First-principles data

At the r²SCAN level, monoclinic HfTi₂Se₆ [C2/m, no. 12] (-2.4% biaxial strain in the (001) plane, other dimensions held) shows an electronic density of states near the Fermi level (within about 0.2 eV) of 0.109 states/eV per atom, an E_strain of 13.48 meV atom⁻¹ and a mean in-plane stress σ∥ (positive = tensile) of -3.664 GPa. According to PBEsol, cubic LaN₂ [Fm3̄m, no. 225] has an electronic density of states near the Fermi level (within about 0.2 eV) of 1.363 states/eV per atom and an avg. Fermi velocity vF of 3.063 10⁵ m/s.